DFT results

crystal  symmetry  system  theory  remark  result
isolated system of one neutral nickel atom and one neutral osmium atom  -  b = 0 trajectory on the lowest electronic state found, as a function of relative translational energy  scalar-relativistic LDA  not checked against measurements; lacks spin-orbit coupling, which matters here  r_min(E = 1 eV) 1.620 Å; r_min(E = 3 eV) 1.567 Å; r_min(E = 10 eV) 1.445 Å; r_min(E = 30 eV) 1.277 Å; r_min(E = 100 eV) 1.060 Å
freestanding (100)-oriented tetragonal ZrO2 (P42/nmc) thin film with a thickness of 7 cation layers  -  indexing cell: 3.6 × 3.6 × 5.2 Å, adsorbates: none  HSE06 on r²SCAN+rVV10 geometries  this method missed its lab check; the k-mesh can miss a band edge  ionization energy from the bulk VBM averaged over both surfaces 6.78 eV
wurtzite AlN  P6_3mc, no. 186  Fe_i center, q = +2, defect density 1×10²⁰ cm⁻³, without phonon-carrier scattering, orientational average  HSE06 (partly with r²SCAN force constants) + T-matrix and Boltzmann transport  the same calculation in r2SCAN missed its lab check on dopants that give free carriers; the defect's scattering is probably a little low  lattice thermal conductivity κ_L at 200 K 252 W/mK; lattice thermal conductivity κ_L at 400 K 130 W/mK; lattice thermal conductivity κ_L at 600 K 90.6 W/mK
rutile MgF2  P42/mnm  interstitial C, with the pure elements as reservoirs  HSE06 hybrid DFT  a lower state may be missing; not checked against measurements  defect formation enthalpy with the Fermi energy at midgap 8.33 eV; most stable charge state with the Fermi level at midgap 2 e; E_f(q = +4, E_F = E_VBM) -5.66 eV; E_f(q = +2, E_F = E_VBM) -1.14 eV; E_f(q = 0, E_F = E_VBM) 8.60 eV; E_f(q = -1, E_F = E_VBM) 15.71 eV
CH3N(ads) → CH2N(ads) + H(ads) on NiSi(111) with mixed Ni/Si termination  -  -  harmonic transition-state theory on RPBE//rev-vdW-DF2  -  log10 of the rate constant of the forward reaction in s⁻¹ at 200 °C 1.9; log10 of the rate constant of the forward reaction in s⁻¹ at 300 °C 3.7; log10 of the rate constant of the forward reaction in s⁻¹ at 400 °C 5.0; log10 k_b (s⁻¹ per site, unit coverages) at 300 °C 2.4
gaseous cyclo[C(CH3)CH2CH2CHCHCH]  -  10 Pa mixed with 100 Pa of N2  unimolecular rate theory on PBE0-D3(BJ)  the same calculation in ωB97M-V missed its lab check on main-group rates; faster routes may be missing  common logarithm of the upper bound to the total one-step unimolecular thermal decomposition rate in s⁻¹ at 100 °C -24.4; common logarithm of the upper bound to the total one-step unimolecular thermal decomposition rate in s⁻¹ at 200 °C -15.7; common logarithm of the upper bound to the total one-step unimolecular thermal decomposition rate in s⁻¹ at 300 °C -10.0; common logarithm of the upper bound to the total one-step unimolecular thermal decomposition rate in s⁻¹ at 400 °C -6.0; lower bound on decomposition temperature T_dec, defined by a total one-step unimolecular rate of 0.01 s⁻¹ 540 °C
isolated Zn atom on suspended single-layer h-BN containing a hexavacancy (one hexagonal ring removed)  -  -  r²SCAN+rVV10  not checked against measurements; the atom falls into the opening, which then holds it; leaving the opening costs more  trans-sheet penetration energy barrier measured from the as-landed position 0.00 eV
[Ga(C2H3N3)(OH)(H2O)4]²⁺ in aqueous solution  -  octahedral, singlet, ligand bound by 1 ring N, protonated at ring N; ligand, in any protonation state: 1,2,3-triazole  ωB97M-V/SMD//B3LYP-D4 with no outer waters  -  IAO-derived charge on the gallium atom 1.33 e; intrinsic atomic orbital charge on the 1,2,3-triazole ligand 0.34 e; net IAO charge on coordinated hydroxide -0.55 e; IAO group charge averaged over the water ligands 0.22 e; most positive H atomic charge (IAO) 0.449 e
aqueous conversion of [Cd(C3H4N2)(H2O)5]²⁺ (octahedral, singlet, ligand bound by 1 ring N, protonated at ring N) to [Cd(C3H4N2)(H2O)4]²⁺ (trigonal bipyramidal, singlet, ligand bound by 1 ring N, protonated at ring N)  -  balanced by liquid water; ligand, in any protonation state: pyrazole  ωB97M-V/SMD//B3LYP-D4 with no outer waters  not checked against measurements  Gibbs energy change under standard-state conditions at 25 °C 7.6 kJ/mol
Zr4Al3  P6/mmm  interstitial O  RPBE + defect scattering theory  not checked against measurements  Tr(Δρ_0)/(3c) (c → 0) 19.5 μΩ cm per at.%
amorphous InGaZnO4 quenched at 3 K/ps  -  In atom (with a share of the trapped electrons; neighbours O at 2.16, 2.22, 2.24, 2.27 and 2.36 Å; nearest metal Ga at 2.76 Å; 4.39 Å from the defect) at interstitial H (charge -1; as a hydroxyl; nearest metals Zn at 2.3 Å, Zn at 2.5 Å, In at 2.6 Å, In at 2.6 Å and Ga at 3.0 Å)  LAK on r²SCAN geometries  such values missed their lab check, which had only other elements; a learned potential made the glass; it may ionize in a larger cell; metals trap two of the electrons, and in HSE06 such forms are almost never as stable as charge +1  ¹¹⁵In NQCC (C_Q) 137 MHz; EFG tensor asymmetry 0.77
TiCl4 adsorbed on hydroxylated anatase TiO2(001) with 4.7 × 10¹⁴ terminal OH per cm²  -  molecular adsorption, coverage 0.78 nm⁻²  r²SCAN+rVV10  the real surface's reconstruction is left out; a bond of the surface opens  Q_Bader(adsorbate), net -0.33 e; ΔE_vac on adsorption -0.02 eV
Al3Ti  I4/mmm  (213) surface, outer planes as cut: Al/Ti/Al/Al at depths of 0.0/0.4/0.7/1.1 Å, axes: 3.8 × 3.8 × 8.6 Å  rev-vdW-DF2  not checked against measurements  surface energy γ (at mid-range chemical potentials) 2.00 J m⁻²; surface energy γ (Al-poor limit) 1.97 J m⁻²; surface energy γ (Al-rich limit) 2.03 J m⁻²
Mn-substituted m-phase HfO2 (P21/c) with a Mn cation fraction of 3.12% and a compensating O-vacancy fraction of 1.56%  -  fully relaxed Hf31MnO63 supercell, one special quasi-random structure  r²SCAN+rVV10  -  mean static relative permittivity at constant strain 17.1; minimum principal static dielectric constant (clamped, constant strain) 14.3; intermediate principal static dielectric constant at constant strain 17.9; highest principal component of the static clamped-strain permittivity 19.1
In/Ta co-substituted Pca2₁ ZrO2 (In on 6.25% of cation sites, Ta on 6.25% of cation sites)  -  zero stress, one Zr28In2Ta2O64 SQS supercell, coherent switching, oxygen moving across the cation planes, Pbcm pathway  r²SCAN+rVV10  not checked against measurements  ferroelectric switching energy barrier 126.8 meV per formula unit; energy difference between the reversed and initial states at fixed dopant positions 0.5 meV per formula unit; half of the polarisation reversal 2P_s along the c-axis 67.0 μC/cm2
the reaction cyclo[CH2CH2CH2CH2CH2CH2CH2CH]* → cyclo[CH2CH2CH2CH2CH2CH2CHCH]* + H* on Ir(111)  -  -  optB88-vdW//rev-vdW-DF2  not checked against measurements  Δ_rE for separately adsorbed species -0.37 eV